Simulation summary

compound & space group & theory & product of resistivity and electron mean free path along the least favourable axis [×10⁻¹⁶ Ω m²] \\
\hline
Ga$_{2}$PdIrSr & P4/nmm, no. 129 & r2SCAN meta-GGA & 22.4 \\
La4RuRh & P21/c & r2SCAN meta-GGA & 32.2 \\